First-principles data

DFT (PBEsol) run on Cs2SrZnBi2 [P-4m2] finished: E_form = -0.47 eV/atom